{"formula": "a free-standing (001) film of 4 cation layers cut from tetragonal (P42/nmc) Hf0.5Zr0.5O2", "case": "indexed on a 3.6 × 3.6 × 5.2 Å cell, Hf and Zr in alternate planes, bare", "xc": "HSE06 on r2SCAN+rVV10 geometries", "remark": "not checked against measurements; it may have no barrier to the lower form; only metastable", "specific surface energy (mean of both faces) [J/m2]": 1.3, "energy measured from that of the bulk P21/c monoclinic structure [meV per cation]": 637.2, "absolute difference in E_vac between the top and bottom surfaces [eV]": 0.00}
{"formula": "slab model of the orthorhombic Pbcn HfO2 (100) surface (free-standing, 6 cation layers)", "case": "indexed on a 4.9 × 5.7 × 5.2 Å cell, in-plane lattice relaxed, with areas as cut, bare", "xc": "r2SCAN on r2SCAN+rVV10 geometries", "remark": "not checked against measurements", "specific surface energy (mean of both faces) [J/m2]": 2.0, "energy measured from that of the bulk P21/c monoclinic structure [meV per cation]": 719.2, "energy of the parent bulk crystal relative to the bulk monoclinic (P21/c) phase [meV per cation]": 92.7, "absolute difference in E_vac between the top and bottom surfaces [eV]": 0.00}
{"formula": "substrate-free ZrO2 film with a thickness of 8 cation layers, cut parallel to the (010) plane of the polar Pca21 crystal", "case": "polar axis c, bare", "xc": "PBEsol on r2SCAN+rVV10 geometries", "remark": "not checked against measurements", "specific surface energy (mean of both faces) [J/m2]": 1.7, "energy measured from that of the bulk P21/c monoclinic structure [meV per cation]": 409.9, "energy of the parent bulk crystal relative to the bulk monoclinic (P21/c) phase [meV per cation]": 52.3, "absolute difference in E_vac between the top and bottom surfaces [eV]": 0.00}